Simulation summary

We ran r2SCAN+D3(BJ) on a Si-for-Te substitution in Sb2Se2Te (space group R3m, No. 160) (doped with 25% silicon) and found that its calculated HOMO-LUMO gap is 0.000 eV.
When the neutral In vacancy (next to 4 Se) in CuIn5S4Se4 (space group P-42m, No. 111) (28-atom supercell) is calculated with HSE06, the calculated HOMO-LUMO gap is 0.589 eV, the total spin moment per cell is 3 μB and the highest spin magnetic moment among all atomic sites is 0.547 μB.
When Cd2Hg4Se3Te3 (space group Cm, No. 8) is calculated with BEEF-vdW, the calculated HOMO-LUMO gap is 0.000 eV.
When Ge substituting for Ga (site 1 of 2) in In5Ga2As7 (space group Cm) (1 in 6) is calculated with r2SCAN+D3(BJ)-ATM, the calculated HOMO-LUMO gap is 0.000 eV.
We ran HSE06 on a Fe-for-Mo substitution (next to 8 Mo) in WMo3 (space group Fm-3m, No. 225) (1/24 substitution) and found that its calculated HOMO-LUMO gap is 0.000 eV and its highest spin magnetic moment among all atomic sites is 3.225 μB.
When Gd substituting for Cd in chalcopyrite CdSnAs2 (space group I-42d) (1 in 8) is calculated with AM05+U, the calculated HOMO-LUMO gap is 0.000 eV.
We ran HSE06 on a neutral Ga antisite on the Sb site (site 1 of 5) in Ga3Al3AsSb5 (space group P3m1, No. 156) (36-atom supercell) (remark: doubtful: the moment doesn't fit the electron count, so bands are partly filled on this k-mesh) and found that its calculated HOMO-LUMO gap is 0.000 eV, its total spin moment per cell is 1 μB and its highest spin magnetic moment among all atomic sites is 0.113 μB.
When the neutral P self-interstitial in In3Ga2Al3P8 (space group Pm, No. 6) (32-atom supercell) is calculated with HSE06, the calculated HOMO-LUMO gap is 0.000 eV.
We ran DD-RSH-CAM on Nb substituting for Ga in chalcopyrite AgGaSe2 (space group I-42d) (1 in 8) and found that its calculated HOMO-LUMO gap is 0.978 eV, its total spin moment per cell is 2 μB and its highest spin magnetic moment among all atomic sites is 1.365 μB.
We ran PBEsol on a Te-for-P substitution (site 2 of 5) in In6P5As (space group Pm, No. 6) (1/10 substitution) and found that its calculated HOMO-LUMO gap is 0.000 eV.
We ran B3PW91 on a Hf-for-W substitution in beta-tungstia (space group Pbcn, No. 60) (1/8 substitution) and found that its calculated HOMO-LUMO gap is 0.000 eV.
When the neutral P vacancy (site 4 of 5) in SbP5 (space group Cm, No. 8) (60-atom supercell) is calculated with r2SCAN+rVV10, the calculated HOMO-LUMO gap is 0.000 eV.
When a Ga-for-Sn substitution (site 2 of 4) in Sn2Si2Ge3 (space group Cm, No. 8) (1/12 substitution) is calculated with HSE06, the calculated HOMO-LUMO gap is 0.000 eV.
We ran LDA on Hf substituting for La in Cs2LaLuS4 (space group P-3m1) (1 in 4) and found that its calculated HOMO-LUMO gap is 0.000 eV.
We ran HSE06 on Mo substituting for Ta in KGeTaS5 (space group P-1) (1 in 6) and found that its calculated HOMO-LUMO gap is 1.113 eV, its total spin moment per cell is 1 μB and its highest spin magnetic moment among all atomic sites is 0.696 μB.
When a Mg-for-In substitution in chalcopyrite copper indium selenide (space group I-42d, No. 122) (1/8 substitution) is calculated with vdW-DF2, the calculated HOMO-LUMO gap is 0.000 eV.
When Ta3Al2C (space group P4132, No. 213) is calculated with LAK, the calculated HOMO-LUMO gap is 0.000 eV.
When the neutral As self-interstitial in In3AlAs4 (space group R3m, No. 160) (48-atom supercell) is calculated with HSE06 (remark: doubtful: a missing or small moment may come from starting with too little spin, or none), the calculated HOMO-LUMO gap is 0.000 eV, the total spin moment per cell is 0.000 μB and the highest spin magnetic moment among all atomic sites is 0.000 μB.
When the neutral Yb vacancy in YbMgSn (space group P31m, No. 157) (27-atom supercell) is calculated with r2SCAN, the calculated HOMO-LUMO gap is 0.000 eV.
We ran HSE06 on Mo substituting for Si in BaSiP2O8 (space group C2/m) (1 in 4) and found that its calculated HOMO-LUMO gap is 2.042 eV, its total spin moment per cell is 2 μB and its highest spin magnetic moment among all atomic sites is 1.210 μB.
When a Sb-for-Sn substitution in Li2HgSnTe4 (space group I-42m, No. 121) (1/4 substitution) is calculated with PBEsol, the calculated HOMO-LUMO gap is 0.000 eV.
We ran HSE06 on a Si-for-Sb substitution in K2Li4AsSb (space group Pmm2, No. 25) (1/4 substitution) and found that its calculated HOMO-LUMO gap is 0.620 eV, its total spin moment per cell is 0.999 μB and its highest spin magnetic moment among all atomic sites is 0.185 μB.
We ran HSEsol on In substituting for Pb (site 1 of 3) in SrPb3Ti4O12 (space group Amm2) (1 in 6) and found that its calculated HOMO-LUMO gap is 1.186 eV, its total spin moment per cell is 1 μB and its highest spin magnetic moment among all atomic sites is 0.253 μB.
When a neutral Mg antisite on the In site (site 1 of 2) in Mg3In2SnO8 (space group Cm, No. 8) (28-atom supercell) is calculated with B3PW91, the calculated HOMO-LUMO gap is 0.000 eV, the total spin moment per cell is 1 μB and the highest spin magnetic moment among all atomic sites is 0.227 μB.
When Tl2PdBr4 (space group P4/mmm, No. 123) is calculated with HSE06, the calculated HOMO-LUMO gap is 1.672 eV.
When a Bi-for-Hg substitution (site 1 of 2) in BeHg3S4 (space group I-42m, No. 121) (1/24 substitution) is calculated with HSE06, the calculated HOMO-LUMO gap is 0.000 eV.
We ran HSE06 on the neutral La vacancy (site 1 of 2) in La3FeAl2O9 (space group P-3m1, No. 164) (45-atom supercell) and found that its calculated HOMO-LUMO gap is 2.570 eV, its total spin moment per cell is 6 μB and its highest spin magnetic moment among all atomic sites is 1.882 μB.
When a P-for-Se substitution (site 2 of 4) in Pb7Se4Te3 (space group Cm, No. 8) (1/12 substitution) is calculated with PBEsol, the calculated HOMO-LUMO gap is 0.000 eV and the calculated widest band gap in the vicinity of the Fermi level is 0.259 eV.
When Ge substituting for Ga (site 1 of 6) in InGa6P3As4 (space group R3m) (1 in 18) is calculated with HSE06, the calculated HOMO-LUMO gap is 0.000 eV.
When the neutral O vacancy (2-fold site) in K2BaMnV2O8 (space group P-3m1, No. 164) (28-atom supercell) is calculated with PBEsol, the calculated HOMO-LUMO gap is 0.327 eV.
When Ag2FeSnS4 (space group Fmm2, No. 42) is calculated with PBEsol, the calculated HOMO-LUMO gap is 0.000 eV.
We ran N12 on Ba3NiO4 (space group R-3c, No. 167) and found that its calculated HOMO-LUMO gap is 0.673 eV.